First-principles data

Task: estimate the TASK result for Sn substituting for In, with H added, near the a-HfO₂/a-In₃GaZn₂O₈ interface (1.5 Å into the amorphous In3GaZn2O8 from interface 1) (remark: one site in one model; shallow levels aren't counted).
Answer: stable charge with the Fermi level at the VBM of amorphous In3GaZn2O8 2 e and stable charge with the Fermi level at the CBM of amorphous In3GaZn2O8 0.00 e

Task: estimate the HISS result for W on In's site with added H near the interface of amorphous Al2O3 on amorphous In3GaZn2O8 (0.3 Å into the amorphous In3GaZn2O8 from interface 1) (remark: one site in one model; shallow levels aren't counted).
Answer: stable charge with the Fermi level at the VBM of amorphous In3GaZn2O8 4 e and stable charge with the Fermi level at the CBM of amorphous In3GaZn2O8 2 e